{"formula": "Al3NiRhIr", "sg": "P3m1, trigonal", "case": "point defect Si_Al (next to 3 Ir, 2 Ni and 3 Rh), substituted fraction x = 1/18", "xc": "HSE06 hybrid DFT", "energy of substitution [eV]": 0.88}
{"formula": "InBa2SbO6", "sg": "Fm-3m, cubic", "case": "point defect Ge_In, substituted fraction x = 1/4", "xc": "GGA-PBEsol", "energy of substitution [eV]": 0.71}
{"formula": "Al3Zr2", "sg": "Fdd2, orthorhombic", "case": "point defect W_Zr, substituted fraction x = 1/12", "xc": "r²SCAN-L", "remark": "doubtful: it includes the strain energy of another functional's geometry", "energy of substitution [eV]": 1.41}
{"formula": "Al5InP6", "sg": "C222, orthorhombic", "case": "point defect Si_P (next to 3 Al and 1 In), substituted fraction x = 1/12", "xc": "HSE06 hybrid DFT", "remark": "doubtful: it includes the strain energy of another functional's geometry", "energy of substitution [eV]": 2.73}